{"formula": "Pt3Zn2O8", "sg": "P63mc, No. 186", "case": "temperature: 300", "xc": "Boltzmann equation in r2SCAN", "κ_l,avg (300 K, phonon BTE, r2SCAN) [W/(m K)]": 16.90, "minimum over directions of the r2SCAN lattice thermal conductivity (LTC) at 300 K [W/(m K)]": 6.73, "r2SCAN anisotropy ratio (max/min) of the lattice thermal conductivity κ_L at 300 K": 3.3, "r2SCAN average phonon linewidth-to-frequency ratio at 300 K [%]": 0.9, "wave-like tunneling fraction of the lattice thermal conductivity at 300 K from the Boltzmann transport equation with r2SCAN [%]": 2}
{"formula": "Pd2MgY2", "sg": "P4/mbm, No. 127", "xc": "DFT (PBEsol)", "atomic volume [Å³/atom]": 21.6}
{"formula": "MoHg2O4", "sg": "P2/c, No. 13", "xc": "r2SCAN meta-GGA", "theoretical density [g/cc]": 6.88, "cohesive energy (E_coh) [eV/atom]": 3.91}
{"formula": "IrRhLu2", "sg": "Fm-3m, No. 225", "xc": "DFT (PBEsol)", "room-temperature resistivity [uOhm cm]": 4.8}
{"formula": "Hf2AcFrO6", "sg": "Pmn21, No. 31", "xc": "HSE06 hybrid DFT", "theoretical electronic band gap [eV]": 4.84}
{"formula": "MoTe4Br", "sg": "P-1, No. 2", "xc": "r2SCAN meta-GGA", "DOS effective mass of electrons m_de [m_e]": 1.20, "effective electron mass m_n* in the direction of lowest mass [m_e]": 0.25, "m*_e along the heaviest axis [m_e]": 1.24, "CB to CB+1 separation ΔE at the CBM k-point [eV]": 0.56, "m*_DOS,h [m_e]": 2.13, "smallest principal effective mass of holes [m_e]": 0.67}
{"formula": "PdRuY2", "sg": "Fm-3m, No. 225", "xc": "a learned potential, which relaxed it where DFT didn't", "MLIP-relaxed volume [Å³/atom]": 20.03, "ΔE_f (MLIP-only relaxation) [eV/atom]": -0.645, "energy above the hull after geometry optimization with a machine-learning force field alone [meV per atom]": 34}
{"formula": "PtAlP", "sg": "F-43m", "xc": "r2SCAN, from the optical spectrum", "Drude plasma frequency [eV]": 3.70}